Simulation summary

An O atom (bonded to 1 In and 2 Ga; 3.00 Å from the defect) at interstitial H (charge -1; as a hydroxyl; nearest metals Ga at 2.5 Å, In at 2.6 Å, Zn at 2.6 Å, Zn at 3.0 Å and In at 3.1 Å) in non-crystalline In–Ga–Zn oxide with [In]:[Ga]:[Zn] = 3:2:1 was studied in LAK on r2SCAN geometries (remark: such values missed their lab check; a learned potential made the glass; it may ionize in a larger cell; metals trap two of the electrons, and in HSE06 such forms are almost never as stable as charge +1; includes a lasting rearrangement of the glass; the sign means little, as η is near 1), where its NQCC C_Q for ¹⁷O equals -3.94 MHz.